Q: What does DFT-PBEsol give for SrCaAl2O5 (space group Cm)?
A: The energy at which optical absorption first reaches 10 per micrometre is 5.048 eV, the reflectivity at 589 nm is 10.25 %, the refractive index at 589 nm is 1.942, the k at 589 nm is 0.000, the refractive index at 193 nm is 2.355 and the k at 193 nm is 0.369.